HSE06+D3(BJ) gives TaMoSSe3 (P3m1) an enthalpy of formation of -0.88 eV per atom.
GGA-PBEsol gives Zr3Te (Pm-3m) an enthalpy of formation of -0.41 eV per atom.
LDA gives PdNiCuIn (I-4m2) an enthalpy of formation of -0.25 eV per atom.
BEEF-vdW predicts that TaV3O10 (P1) has an enthalpy of formation of -2.40 eV per atom.
HSE06 predicts that Sn5GeSiC3 (Cm) has an enthalpy of formation of 0.74 eV per atom.
OFR2 predicts that Mg2PdAuAl (C2/c) has an enthalpy of formation of -0.55 eV per atom.
r²SCAN gives LiAuAl2S4 (I-4) an enthalpy of formation of -1.12 eV per atom.
AM05 predicts that SrNiH6 (R-3m) has an enthalpy of formation of -0.23 eV per atom.
r2SCAN+D3(BJ) gives In2GaSe3 (C2/m) an enthalpy of formation of -0.64 eV per atom.
WC predicts that BaCaIrGa (R3m) (remark: doubtful: it includes the strain energy of another functional's geometry) has an enthalpy of formation of -0.43 eV per atom.
RPA@r2SCAN predicts that ReMoB2 (Amm2) has an enthalpy of formation of -0.28 eV per atom.
r2SCAN+rVV10 gives Pb6SnTe7 (R-3m) (remark: doubtful: it includes the strain energy of another functional's geometry) an enthalpy of formation of -0.46 eV per atom.
GGA-PBEsol predicts that Ta2Ru3In (P4/mmm) has an enthalpy of formation of -0.32 eV per atom.
r2SCAN+rVV10 predicts that TiAuZn (P4mm) has an enthalpy of formation of -0.32 eV per atom.
rVV10 predicts that Ta3ZrC4 (P-6m2) has an enthalpy of formation of -0.53 eV per atom.
optB88-vdW predicts that LaCu2Ga3 (P6/mmm) has an enthalpy of formation of -0.42 eV per atom.